Calculated properties

formula & space group & system & method & remark & result \\
\hline
Co(CO)$_{3}$(NO) adsorbate on non-crystalline SiO$_{2}$ with an areal density of 4.1 OH groups per nm² & - & molecularly adsorbed at 0.69 per nm² & r2SCAN+rVV10 & one small patch, and a learned potential made the glass; the surface is metastable, as it has a lower form & shortest H···O hydrogen-bond distance (surface O-H donor) 1.92 Å; largest change in Co-C bond length on adsorption -0.029 Å; largest change in C-O bond length on adsorption 0.010 Å \\
zinc-blende GeSi & - & Fe replacing Si & DFT-r2SCAN & - & d$_{NN}$(Fe–Ge) at q = 0 2.39 Å; Fe dopant offset from the lattice site at q = 0 0.07 Å \\
amorphous In-Ga-Zn oxide (In:Ga:Zn = 1:3:2) & - & O atom (bonded to 1 In, 2 Ga and 1 Zn at 1.91 to 2.34 Å), defect-free, quenched sample 4 & r2SCAN with semicore states & such values missed their lab check; a learned potential made the glass; the sign means little, as η is near 1 & ¹⁷O quadrupolar coupling constant C_Q -2.04 MHz \\
gaseous MgI⁻ & - & singlet, anion of: magnesium monoiodide & ωB97X-D3(BJ) & - & Mg Hirshfeld charge -0.40 e; I Hirshfeld charge -0.60 e \\
the reaction Ni(CH2CHCH)* → Ni* + CH2CHCH* on Al/Ni-terminated NiAl(110) & - & - & RPBE//rev-vdW-DF2 & - & activation barrier relative to the adsorbed reactant 0.87 eV \\
the gas-phase reaction Al(MeCp)I2 → Al(MeCp)I + I & - & - & a collision-limit estimate on PBE0-D3(BJ) with Lindemann falloff & not checked against measurements & log10(k$_{max}$ / s⁻¹) at 300 °C in 100 Pa N$_{2}$, with k$_{max}$ an upper bound on the rate constant -11.3 \\
polar orthorhombic (Pca21) ZrO2 with Ca on 3.12% of the cation sites and compensating vacancies on 1.56% of the O sites & - & (001) film at +3% biaxial strain, one quasi-random Zr31CaO63 cell, uniform polarization reversal through the tetragonal structure & r2SCAN+rVV10 & not checked against measurements; the tetragonal structure is no minimum here, so the path may pass by others & energy of the polarization-reversed state with respect to the starting state, for a fixed dopant arrangement 8.5 meV per formula unit; spontaneous polarisation along c, taken as half the switched charge 36.2 μC/cm² \\
Cu & Fm$\bar{3}$m & substitutional Al-F pair (both on Cu sites), 108-site supercell, 2.97 Å apart, on lattice sites 2.53 Å apart, sharing no host neighbours & DFT-r2SCAN & - & minimum F-Cu distance 2.16 Å; off-center displacement of F 0.53 Å \\